## non-crystalline In–Ga–Zn oxide with [In]:[Ga]:[Zn] = 1:2:1, In atom (bonded to 6 O; 3.90 Å from the defect) at an O vacancy (charge 0; the missing O was bonded to 1 In and 2 Ga; nearest metals Ga at 1.5 Å, Ga at 1.6 Å, In at 2.3 Å, Zn at 2.9 Å and Zn at 2.9 Å)
r2SCAN meta-GGA results
remark: such values missed their lab check, which had only other elements; a learned potential made the glass
QCC C_Q for In-115: 125 MHz
asymmetry parameter of the nuclear quadrupole interaction: 0.71

## non-crystalline In–Ga–Zn oxide with [In]:[Ga]:[Zn] = 2:1:3, In atom (neighbours O at 2.10, 2.10, 2.11, 2.14 and 2.28 Å; nearest metal In at 3.11 Å; 2.84 Å from the defect) at an O vacancy (charge +2; the missing O was bonded to 2 In and 1 Zn; nearest metals Zn at 2.3 Å, In at 2.3 Å, In at 2.8 Å, In at 3.1 Å and In at 3.2 Å)
LAK on r2SCAN geometries results
remark: such values missed their lab check, which had only other elements; a learned potential made the glass
QCC C_Q for In-115: 323 MHz
asymmetry parameter of the nuclear quadrupole interaction: 0.32

## amorphous indium-zinc oxide (5:1 In:Zn), In atom (bonded to 6 O; 2.90 Å from the defect) at interstitial H (charge +1; as a hydroxyl; nearest metals In at 2.7 Å, Zn at 2.7 Å, In at 2.8 Å, In at 2.9 Å and In at 3.2 Å)
LAK on r2SCAN geometries results
remark: such values missed their lab check, which had only other elements; a learned potential made the glass; includes a lasting rearrangement of the glass
QCC C_Q for In-115: -247 MHz

## non-crystalline In–Ga–Zn oxide with [In]:[Ga]:[Zn] = 2:1:1, In atom (neighbours O at 2.10, 2.14, 2.15, 2.16 and 2.17 Å; nearest metal Zn at 3.14 Å; 3.8 Å from the defect) at interstitial H (charge +1; as a hydroxyl; nearest metals Zn at 2.5 Å, In at 2.6 Å, Zn at 2.7 Å, Ga at 2.9 Å and Zn at 2.9 Å)
r2SCAN meta-GGA results
remark: such values missed their lab check, which had only other elements; a learned potential made the glass; includes a lasting rearrangement of the glass
QCC C_Q for In-115: 168 MHz
asymmetry parameter of the nuclear quadrupole interaction: 0.62

## amorphous In-Ga-Zn oxide (In:Ga:Zn = 3:1:1), In atom (bonded to 6 O; 3.48 Å from the defect) at an O vacancy holding one H (charge +1; as H on metal; the missing O was bonded to 2 In, 1 Ga and 1 Zn; nearest metals Ga at 1.8 Å, Zn at 2.3 Å, In at 2.6 Å, In at 2.9 Å and In at 3.1 Å)
HSE06 on r2SCAN geometries results
remark: such values missed their lab check, which had only other elements; a learned potential made the glass
QCC C_Q for In-115: 312 MHz

## non-crystalline In–Ga–Zn oxide with [In]:[Ga]:[Zn] = 3:2:1, In atom (bonded to 5 O at 2.06 to 2.46 Å), quenched sample no. 8, free of defects
LAK on r2SCAN geometries results
remark: such values missed their lab check, which had only other elements; a learned potential made the glass
QCC C_Q for In-115: -288 MHz

## amorphous indium-zinc oxide (1:2 In:Zn), In atom (bonded to 4 O; 3.59 Å from the defect) at an O vacancy holding two H (charge 0; as two H on metals; the missing O was bonded to 1 In and 3 Zn; nearest metals Zn at 1.8 Å, In at 1.8 Å, Zn at 2.2 Å, Zn at 2.7 Å and In at 3.2 Å)
r2SCAN meta-GGA results
remark: such values missed their lab check, which had only other elements; a learned potential made the glass
QCC C_Q for In-115: -230 MHz
asymmetry parameter of the nuclear quadrupole interaction: 0.48

## amorphous In-Ga oxide (In:Ga = 1:2), In atom (bonded to 6 O at 2.10 to 2.38 Å), defect-free, quenched sample 8
r2SCAN with semicore states results
remark: such values missed their lab check, which had only other elements; a learned potential made the glass
QCC C_Q for In-115: 304 MHz

## amorphous indium-gallium oxide (3:1 In:Ga), In atom (bonded to 6 O at 2.09 to 2.43 Å), quenched sample no. 7, free of defects
LAK on r2SCAN geometries results
remark: such values missed their lab check, which had only other elements; a learned potential made the glass
QCC C_Q for In-115: -229 MHz

## non-crystalline In–Ga–Zn oxide with [In]:[Ga]:[Zn] = 10:1:1, In atom (bonded to 6 O; 3.36 Å from the defect) at an O vacancy holding one H (charge -1; as H on metal; the missing O was bonded to 4 In; nearest metals In at 2.0 Å, In at 2.0 Å, In at 2.5 Å, In at 2.5 Å and Zn at 3.4 Å)
r2SCAN meta-GGA results
remark: such values missed their lab check, which had only other elements; a learned potential made the glass; it may ionize in a larger cell; metals trap two of the electrons, and in HSE06 such forms are almost never as stable as charge +1
QCC C_Q for In-115: -181 MHz
asymmetry parameter of the nuclear quadrupole interaction: 0.80

## non-crystalline In–Ga–Zn oxide with [In]:[Ga]:[Zn] = 2:1:2, In atom (bonded to 6 O; to 5 O without the defect; 3.02 Å from the defect) at interstitial H (charge +1; as a hydroxyl; nearest metals In at 2.6 Å, Zn at 2.7 Å, In at 2.7 Å, Ga at 2.7 Å and In at 3.0 Å)
HSE06 on r2SCAN geometries results
remark: such values missed their lab check, which had only other elements; a learned potential made the glass
QCC C_Q for In-115: -356 MHz

## amorphous indium-gallium oxide (2:1 In:Ga), In atom (bonded to 6 O; 3.47 Å from the defect) at an O vacancy holding two H (charge +2; as one H on metal and a hydroxyl; the missing O was bonded to 1 In and 2 Ga; nearest metals Ga at 1.8 Å, Ga at 2.0 Å, In at 2.6 Å, In at 3.3 Å and In at 3.3 Å)
r2SCAN meta-GGA results
remark: such values missed their lab check, which had only other elements; a learned potential made the glass; includes a lasting rearrangement of the glass
QCC C_Q for In-115: 267 MHz
asymmetry parameter of the nuclear quadrupole interaction: 0.60

## amorphous indium-zinc oxide (1:1 In:Zn), In atom (bonded to 5 O; to 6 O without the defect; 2.31 Å from the defect) at an O vacancy (charge 0; the missing O was bonded to 3 In; nearest metals In at 2.0 Å, In at 2.3 Å, In at 2.6 Å, Zn at 3.2 Å and Zn at 3.3 Å)
LAK on r2SCAN geometries results
remark: such values missed their lab check, which had only other elements; a learned potential made the glass; it may ionize in a larger cell
QCC C_Q for In-115: 226 MHz

## amorphous indium-gallium oxide (1:1 In:Ga), In atom (neighbours O at 2.13, 2.15, 2.16, 2.17, 2.19 and 2.31 Å; nearest metal Ga at 2.95 Å; 2.83 Å from the defect) at interstitial H (charge +1; as a hydroxyl; nearest metals Ga at 2.5 Å, In at 2.6 Å, Ga at 2.6 Å, Ga at 2.7 Å and In at 2.8 Å)
HSE06 on r2SCAN geometries results
remark: such values missed their lab check, which had only other elements; a learned potential made the glass; includes a lasting rearrangement of the glass
QCC C_Q for In-115: -170 MHz
asymmetry parameter of the nuclear quadrupole interaction: 0.34

## In2O3 in the amorphous phase, In atom (bonded to 5 O; 3.15 Å from the defect) at interstitial H (charge -1; as H on metal; nearest metals In at 2.1 Å, In at 2.2 Å, In at 2.4 Å, In at 2.5 Å and In at 3.2 Å)
LAK on r2SCAN geometries results
remark: such values missed their lab check, which had only other elements; a learned potential made the glass; usually not the lowest form at this charge; includes a lasting rearrangement of the glass
QCC C_Q for In-115: 105 MHz

## amorphous In-Ga-Zn oxide (In:Ga:Zn = 2:3:1), In atom (bonded to 5 O and 1 H; to 6 O without the defect; 2.27 Å from the defect) at an O vacancy holding one H (charge -1; as H on metal; the missing O was bonded to 2 In and 2 Ga; nearest metals Ga at 1.8 Å, In at 2.4 Å, Ga at 2.5 Å, In at 3.1 Å and In at 3.3 Å)
LAK on r2SCAN geometries results
remark: such values missed their lab check, which had only other elements; a learned potential made the glass; it may ionize in a larger cell; metals trap two of the electrons, and in HSE06 such forms are almost never as stable as charge +1
QCC C_Q for In-115: 124 MHz